| crystal | case | method | average DOS within approximately ±0.4 eV of the Fermi level [states/eV per atom] | spin polarization near EF [%] | total spin moment ms of the cell [Bohr magnetons] | highest spin moment of any atom [Bohr magnetons] |
|---|---|---|---|---|---|---|
| γ2-Mn5Al8 | Ti_Al (next to 8 Al and 3 Mn), 1 out of 16 | GAM | 0.597 | -23.56 | 28.72 | 3.286 |